Simulation summary

formula & case & theory & remark & Arrhenius activation energy at 250 °C, relative to the adsorbed state [eV] & log10 of the forward rate constant from the adsorbed state (s⁻¹) at 250 °C & lg(k$_{rev}$/s⁻¹), T = 250 °C & log₁₀ of the forward reaction rate per surface site (s⁻¹) at 250 °C, back reaction ignored \\
\hline
clean (100) surface of TiN & reaction Ru(tmm)(CO)3 → Ru(tmm)(CO)2* + CO* (Ru(tmm)(CO)3 = tricarbonyl(trimethylenemethane)ruthenium) at a full inhibitor layer of (dimethylamino)dimethyl(octyl)silane (bound by SiMe2(nOct)(NMe2) → SiC12H28N* + ½ H2; 1.1 per nm²), at a gas pressure of 10 Pa, in a 1.78 nm² simulation cell & transition-state theory on rev-vdW-DF2//r2SCAN+rVV10 & not checked against measurements; from a constrained structure, not a true saddle; other bonds change too; the top may be a constrained point on the way into the layer; with estimated vibrations & 1.00 & 1.6 & 1.6 & -8.7 \\